* FeNi2Cu [I4/mmm]: r2SCAN+SOC orbital moment of Fe for c-axis magnetisation 0.055 μ_B, orbital magnetic moment of iron with spins along the a axis 0.053 μ_B
* Hf2ZrFe [Cmcm]: r2SCAN+SOC orbital magnetic moment of zirconium with spins along the a axis 0.006 μ_B, orbital moment of Hf for c-axis magnetisation -0.028 μ_B
* Ga2AgIrBa [P4/mmm]: r²SCAN EFG V_zz (Ir) -1.25 ×10²¹ V/m², EFG asymmetry (Ir) 0.00
* AuCu2Ge [Pnma], Au-197 Moessbauer spectrometry: r²SCAN Au quadrupole splitting 0.43 mm/s, EFG V_zz (Au) 4.02 ×10²¹ V/m², EFG asymmetry (Au) 0.29
* SnB4O7 [Pmn21], electrons: HSE06+SOC thermopower at room temperature for a doping level of 1e+21 cm⁻³ -16 μV/K
* MoTaTi4 [C2/m]: r²SCAN C46 -1.2 GPa
* AuBiS2 [R-3m]: r2SCAN+rVV10 magnitude of the Au quadrupole coupling constant 638 MHz, position of the highest-frequency peak in the gold NQR spectrum 319 MHz
* CuLaOTe [P4/nmm]: HSE06+SOC σ_aa/τ at zero doping and T = 900 K 2.7e-05 ×10¹⁸ per Ω m s, intrinsic c-axis conductivity normalised by the relaxation time τ at 900 K 1e-05 ×10¹⁸ per Ω m s
* Mo2C (010) deposited on Li3Sb (111): r2SCAN+rVV10 with HSE06 band edges (remark: this method failed a lab check: a barrier's change between two metals on one substrate) E_c − E_F at the interface 0.68 eV, E_F − E_v at the interface 0.35 eV
* Al2PtCoFe2Ti2 [P-4m2]: r²SCAN EFG V_zz (Pt) 3.92 ×10²¹ V/m², EFG asymmetry (Pt) 0.71
* MnS2 [C2/m]: r2SCAN+rVV10 asymptotic Curie temperature 53 K; vs measured: MnS2 (pyrite, Pa-3): Curie-Weiss temperature -600 K
* FeK6F12 [R-3]: HSE06 maximum absolute site-projected moment within Fe spheres 4.14 μ_B, maximum absolute site-projected moment within F spheres 0.48 μ_B
* Zn2Co3Ta [Cmmm]: r2SCAN+SOC magnetocrystalline anisotropy K 0.42 MJ/m³, magnetocrystalline anisotropy energy 0.065 meV per magnetic atom
* Pt3Mg2O8 [C2/m], substitutional nickel impurity at the magnesium site, host decomposition products as atomic reservoirs: r2SCAN with HSE06 band edges (remark: further charges may be stable) E_form at the VBM (q = +1) 0.56 eV, E_form at the VBM (q = 0) 0.32 eV
* Y2Cr2O7 [I41/a]: r2SCAN+SOC Cr orbital moment for magnetization along [0.54 1 0] -0.029 μ_B
* Ga3IrSc2 [Fmmm]: r²SCAN EFG V_zz (Ir) 34.8 ×10²¹ V/m², EFG asymmetry (Ir) 0.05, magnitude of the Ir quadrupole coupling constant 686 MHz, position of the highest-frequency peak in the iridium NQR spectrum 343 MHz